| compound | space group | theory | relative energy of the half-Heusler form [meV per atom] |
|---|---|---|---|
| SnZrLi | P4/nmm | DFT-r2SCAN | 371 |